DFT results

With r2SCAN, we obtain for tetragonal Fe2PtCu intermetallic (P4/mmm, tetragonal) an E_f of -0.17 eV/atom.